Calculated properties

At the DFT (r2SCAN) level, Ca1 Hg1 I2 (R-3m, No. 166) (remark: doubtful) shows a hole mass (harmonic mean over directions) of 2.582 m_e.
According to DFT (PBEsol), Ba1 Pb3 Se6 Sr2 (C2/m, No. 12) has a hole mass (harmonic mean over directions) of 0.327 m_e, a shear modulus (Hill average) of 26.05 GPa, a Young's modulus (Hill average) of 66.15 GPa, a highest zone-centre vibration of the computed cell of 145.9 cm⁻¹, a Poisson's ratio (Hill average) of 0.270 and a longitudinal speed of sound in a polycrystal of 3.573 km/s.